PBEsol gives Sc2HfIr4Al in R-3m a crystallographic density D$_x$ of 13.97 g/cc, a decomposition energy (negative if stable) of 45 meV atom⁻¹ and a N(E$_F$) of 0.79 per eV per atom. r²SCAN gives the (123) surface of Li2BeSiO4 in I-4 a surface energy per unit area of 1.4 J m⁻².